Simulation summary

Compound	Case	Method	Remark	Oxygen-17 isotropic hyperfine coupling (HFC) [MHz]	Smallest-magnitude principal value of the ¹⁷O hyperfine tensor [MHz]	¹⁷O hyperfine coupling A<sub>yy</sub> (intermediate-magnitude principal value) [MHz]	¹⁷O hyperfine principal value (largest in magnitude) [MHz]
a-InGaZnO<sub>4</sub> (low density, 5.53 g/cc)	O atom (neighbours Ga at 1.81 Å (which has 4 O), Zn at 1.90 Å (4 O), Zn at 1.93 Å (4 O); 3.65 Å from the defect) at an O vacancy holding one H (charge 0; as H on metal; the missing O was bonded to 1 In, 2 Ga and 1 Zn; nearest metals Ga at 1.8 Å, In at 2.5 Å, Ga at 2.6 Å, Zn at 2.6 Å and Zn at 3.3 Å)	HSE06 on r2SCAN geometries	not checked against measurements; a learned potential made the glass; it may ionize in a larger cell; this form is never the stable one in HSE06	-61.6	-51.4	-51.6	-81.9